At the transition-state theory on rev-vdW-DF2//r²SCAN+rVV10 level, tricarbonyl(trimethylenemethane)ruthenium adsorbed on a full inhibitor layer of 1,3-diisopropylimidazol-2-ylidene (bound by IiPr → C9H15N2* + ½ H2; 1.9 per nm²) on Ru (0001), bare (A = 1.57 nm², P = 10 Pa) (remark: not checked against measurements; with estimated vibrations) shows a log10 of the equilibrium fractional coverage by the intact molecule, ignoring reactions (250 °C) of -10.8.
At the optB88-vdW//r²SCAN+rVV10 level, tetrakis(ethylmethylamido)hafnium adsorbed on hydroxylated m-HfO2(-111) (2.3 terminal OH/nm², 2.3 bridging OH/nm²) (1.31 nm² surface unit cell) (remark: not checked against measurements) shows a molecular adsorption energy (negative if bound) of -2.26 eV.